Computed values

Q: What does DFT-r2SCAN give for tetragonal VSiP in P4/nmm, No. 129 (on the lattice of TaSiP)?
A: The stiffness matrix element C33 is 225.9 GPa, the stiffness matrix element C44 is 57.60 GPa, the polycrystalline Poisson's ratio ν (Hill average) is 0.151, the aggregate compressional wave velocity V_P is 7.101 km/s, the transverse sound velocity v_t of the polycrystalline aggregate is 4.551 km/s and the elastic Debye temperature θ_D is 602.2 K.

Task: estimate the DFT-r2SCAN result for K2CeF6 in P-62m.
Answer: stiffness matrix element C33 125.8 GPa, stiffness matrix element C44 17.63 GPa, polycrystalline Poisson's ratio ν (Hill average) 0.307, aggregate compressional wave velocity V_P 4.482 km/s, transverse sound velocity v_t of the polycrystalline aggregate 2.366 km/s and elastic Debye temperature θ_D 318.2 K

Task: estimate the DFT-PBEsol result for trigonal Sb₂B₂P₃As in P3m1, No. 156.
Answer: stiffness matrix element C33 125.6 GPa, stiffness matrix element C44 8.06 GPa and polycrystalline Poisson's ratio ν (Hill average) 0.311

Task: estimate the DFT-PBEsol result for trigonal Sr₂In₆Si in P3̄m1, No. 164.
Answer: stiffness matrix element C33 69.76 GPa, stiffness matrix element C44 20.59 GPa, polycrystalline Poisson's ratio ν (Hill average) 0.297, aggregate compressional wave velocity V_P 3.375 km/s, transverse sound velocity v_t of the polycrystalline aggregate 1.812 km/s and elastic Debye temperature θ_D 202.7 K

Task: estimate the DFT-PBEsol result for Al2GeSe in I-42d (at 4 GPa).
Answer: stiffness matrix element C33 107.6 GPa, stiffness matrix element C44 40.19 GPa, polycrystalline Poisson's ratio ν (Hill average) 0.326, aggregate compressional wave velocity V_P 5.560 km/s, transverse sound velocity v_t of the polycrystalline aggregate 2.827 km/s and elastic Debye temperature θ_D 334.6 K

Task: estimate the BEEF-vdW result for tetragonal KLaCl₄ in P4/mmm, No. 123.
Answer: stiffness matrix element C33 41.08 GPa, stiffness matrix element C44 7.59 GPa, polycrystalline Poisson's ratio ν (Hill average) 0.303, aggregate compressional wave velocity V_P 3.928 km/s, transverse sound velocity v_t of the polycrystalline aggregate 2.088 km/s and elastic Debye temperature θ_D 222.7 K

Task: estimate the optB88-vdW result for YHBrI in P-3m1.
Answer: stiffness matrix element C33 41.78 GPa, stiffness matrix element C44 10.14 GPa and polycrystalline Poisson's ratio ν (Hill average) 0.250

Q: What does DFT-r2SCAN give for hexagonal Mn₂C in P6₃/mmc, No. 194 (on the lattice of Mn2N)?
A: The stiffness matrix element C33 is 854.0 GPa, the stiffness matrix element C44 is 230.9 GPa, the polycrystalline Poisson's ratio ν (Hill average) is 0.231, the aggregate compressional wave velocity V_P is 9.248 km/s, the transverse sound velocity v_t of the polycrystalline aggregate is 5.468 km/s and the elastic Debye temperature θ_D is 880.7 K.

Task: estimate the DFT-PBEsol result for rhombohedral AcOH in R3̄m, No. 166.
Answer: stiffness matrix element C33 123.7 GPa, stiffness matrix element C44 34.30 GPa, polycrystalline Poisson's ratio ν (Hill average) 0.286, aggregate compressional wave velocity V_P 4.167 km/s, transverse sound velocity v_t of the polycrystalline aggregate 2.280 km/s and elastic Debye temperature θ_D 293.4 K

Task: estimate the rVV10 result for Sn2S3Te in P3m1.
Answer: stiffness matrix element C33 32.48 GPa, stiffness matrix element C44 7.50 GPa and polycrystalline Poisson's ratio ν (Hill average) 0.310

Task: estimate the DFT-PBEsol result for CsZnCoH6 in P312.
Answer: stiffness matrix element C33 68.23 GPa, stiffness matrix element C44 7.69 GPa, polycrystalline Poisson's ratio ν (Hill average) 0.320, aggregate compressional wave velocity V_P 3.840 km/s, transverse sound velocity v_t of the polycrystalline aggregate 1.977 km/s and elastic Debye temperature θ_D 289.6 K

Task: estimate the DFT-HSE06 result for tetragonal Hf₄NbN₄ in I4/m, No. 87.
Answer: stiffness matrix element C33 507.8 GPa, stiffness matrix element C44 141.0 GPa, polycrystalline Poisson's ratio ν (Hill average) 0.240, aggregate compressional wave velocity V_P 6.114 km/s, transverse sound velocity v_t of the polycrystalline aggregate 3.575 km/s and elastic Debye temperature θ_D 508.6 K

Q: What does DFT-PBEsol give for Co2AlSn2 in P-3m1?
A: The stiffness matrix element C33 is 251.5 GPa, the stiffness matrix element C44 is 78.67 GPa, the polycrystalline Poisson's ratio ν (Hill average) is 0.282, the aggregate compressional wave velocity V_P is 5.370 km/s, the transverse sound velocity v_t of the polycrystalline aggregate is 2.959 km/s and the elastic Debye temperature θ_D is 392.2 K.

Task: estimate the DFT-PBEsol result for trigonal Ba₆IrO in P3̄1m, No. 162.
Answer: stiffness matrix element C33 45.55 GPa, stiffness matrix element C44 2.90 GPa, polycrystalline Poisson's ratio ν (Hill average) 0.313, aggregate compressional wave velocity V_P 2.021 km/s, transverse sound velocity v_t of the polycrystalline aggregate 1.054 km/s and elastic Debye temperature θ_D 99.11 K

Q: What does Hartree-Fock give for hexagonal silver bifluoride in P6₃/mmc, No. 194?
A: The stiffness matrix element C33 is 53.44 GPa, the stiffness matrix element C44 is 4.38 GPa, the polycrystalline Poisson's ratio ν (Hill average) is 0.394, the aggregate compressional wave velocity V_P is 3.085 km/s, the transverse sound velocity v_t of the polycrystalline aggregate is 1.290 km/s and the elastic Debye temperature θ_D is 173.0 K.

Q: What does DFT-r2SCAN give for tetragonal RbLiHgTe₂ in I4̄m2, No. 119 (on the lattice of CsLiHgTe2)?
A: The stiffness matrix element C33 is 24.97 GPa, the stiffness matrix element C44 is 4.46 GPa, the polycrystalline Poisson's ratio ν (Hill average) is 0.280, the aggregate compressional wave velocity V_P is 2.191 km/s, the transverse sound velocity v_t of the polycrystalline aggregate is 1.211 km/s and the elastic Debye temperature θ_D is 123.6 K.